DFT results

hybrid DFT (HSE06) predicts that interstitial Au in ZrSiO4 (I41/amd) (remark: a lower state may be missing; the guest may have taken a host atom's site; the carriers may be the host's own; a further charge may be stable; this method missed its lab check) has a q$_{min}$ (lowest stable charge state) of -1 e.
hybrid DFT (HSE06) gives Cd at the Mo position in 2H-molybdenum(IV) selenide (remark: a charge may not be stable) a q$_{min}$ (lowest stable charge state) of -2 e.